Calculated properties

At the DFT (PBE) level, orthorhombic WCrO6 (space group Cmm2, orthorhombic) (remark: doubtful) shows an electron effective mass m* of 1.01 mₑ.
At the hybrid DFT (HSE06) level, shandite Ni3Pb2S2 shows a computed energy gap of 0.0 eV.
At the DFT (PBE) level, Hf2Zr3O10 (space group R-3m) (-3% uniaxial strain along [0001], other dimensions held) shows a directionally averaged hole effective mass (harmonic mean) of 0.715 mₑ, a strain energy of 11.39 meV/atom and a longitudinal stress in uniaxial tension (+) or compression (−) of -10.80 GPa.
At the DFT (PBE) level, cubic Li3As (space group Fm-3m, cubic) (remark: without LO-TO splitting) shows a highest-frequency Γ mode without LO–TO splitting of 373 cm-1.
At the SevenNet-0 (machine-learned potential) level, Li2NbSe2 (space group P-4m2) (P-4m2 order with 33% unlike pairs) (remark: doubtful: it relaxed to a cell whose proportions differ from the given one's by over 8%) shows an energy relative to the P-4m2 ordering with 67% unlike pairs of 57.14 meV/atom.
According to DFT (PBEsol), a nanosheet of InS (ε = +4.5% along the shortest lattice translation, zero transverse strain) has an avg. NN distance r_NN of 2.524 Å, a thickness between the outermost atoms of 5.060 Å, a d_min(S–first shell) of 2.524 Å and a d_max from S to its first coordination shell of 2.546 Å.
According to DFT (PBEsol), orthorhombic W2MoSi6 (space group C222, orthorhombic) ((100) plane strained biaxially by +1.5%) (remark: without LO-TO splitting) has a highest-frequency Γ mode without LO–TO splitting of 406 cm-1.
According to DFT (LDA), orthorhombic Nb3WO8 (space group Cmmm, orthorhombic) (remark: doubtful: it includes the strain energy of another functional's geometry) has an E_f of -2.7 eV atom⁻¹.